We ran harmonic transition-state theory on r2SCAN+rVV10//rev-vdW-DF2 on H2* → 2 H* on MeCp-precovered Rh(211) (2.2 MeCp nm⁻²) (1.78 nm² cell) (remark: the same calculation in rev-vdW-DF2 missed its lab check on clean surfaces' barriers; any barrier to entering the layer is left out; no saddle, as the path falls straight to the products; the slab's lower magnetic state isn't used) and found that its log10 of the reaction probability per collision from the gas (300 °C, if the layer doesn't block it) is 0.0.

We ran harmonic transition-state theory on optB88-vdW//rev-vdW-DF2 on the reaction Ir(acac)(CO)2* → Ir(CH3C(O)CC(CH3)O)(CO)2* + H* on Ir(211) precovered with 1.6 acac per nm² (1.82 nm² cell, acac: acetylacetonate) (remark: the same calculation in rev-vdW-DF2 missed its lab check on clean surfaces' barriers; the layer has a lower arrangement that the search missed; the layer rearranges into a higher form than its reference, and a lower one may exist; the search may have missed a lower arrangement of the layer; may be too fast, as any rise to the separated fragments isn't counted) and found that its log10 of the reaction probability per collision from the gas (300 °C, if the layer doesn't block it) is 0.0.

When the HCOOH* → CHOH* + O* reaction on toluene-precovered (1.1 toluene/nm²) Mo(110) (1.75 nm² cell) is calculated with harmonic transition-state theory on RPBE//rev-vdW-DF2 (remark: any barrier to entering the layer is left out), the log10 of the reaction probability per collision from the gas (300 °C, if the layer doesn't block it) is -3.9.

When the reaction HCOOH* → HCOO* + H* on Ru(0001) precovered with 1.3 hfac per nm² (1.59 nm² cell, hfac: hexafluoroacetylacetonate) is calculated with harmonic transition-state theory on rev-vdW-DF2 (remark: this method missed its lab check on clean surfaces' barriers; any barrier to entering the layer is left out), the log10 of the reaction probability per collision from the gas (300 °C, if the layer doesn't block it) is 0.0.